Computed values

According to r2SCAN+rVV10, fluorinated α-Al2O3(0001), with 15.3 bridging F per nm², after adsorbing 5.8 HF per nm² (1.37 nm² cell) (remark: a rebuilt layer, which a real surface needn't reach) has an average backbond length to O before the modification for surface Al bound to 1 of the added F (intact backbonds only) of 1.919 Å and a mean bond distance from surface Al carrying 1 added F to its back-bonded O neighbours, intact bonds, after modification of 1.903 Å.